First-principles data

When SrCaSO (I41md) is calculated with LDA (remark: doubtful: it includes the strain energy of another functional's geometry), the enthalpy of mixing ΔH_mix from the I41/amd end members SrCaO2 and SrCaS2 is 150.7 meV/atom.